{"formula": "Si–Si bond-breaking reaction of F⁻ with SiH(GeH3)2-SiH3, a cluster model for SiGe, in water", "case": "explicit solvation by 3 further H2O, 1 mol dm⁻³ etchant, by an associative mechanism", "xc": "PBE0-D3(BJ)/SMD//B3LYP-D4", "remark": "this method missed its lab check; no saddle was found, so a constrained structure stands in for it", "Gibbs energy change from the separated reactants to transition state 2 (Si–Si bond scission) at 25 °C [kJ/mol]": 112.1}
{"formula": "Si–O bond cleavage by aqueous H2F3⁻ in the low-k organosilicate cluster model Si(OSiH3)2(CH3)-OSiH3", "case": "explicit solvation by 3 further H2O, 1 mol dm⁻³ etchant, by an associative mechanism", "xc": "LC-ωPBE-D3(BJ)/SMD//B3LYP-D4", "remark": "this method missed its lab check; in ωB97M-V/SMD it lies below a neighboring minimum, so is no barrier from that side", "free energy of the second transition state (Si–O bond breaking and 2 hydrogen transfers) with respect to the isolated reactants at 25 °C [kJ/mol]": 65.6}